Computed values

| formula | symmetry | system | functional | remark | highest zone-center phonon frequency [cm⁻¹] |
|---|---|---|---|---|---|
| HfZrSe4 | P-3m1 | +2.25% biaxial strain in the (0001) plane, other dimensions held | PBE+D3(BJ) | without LO-TO splitting | 245 |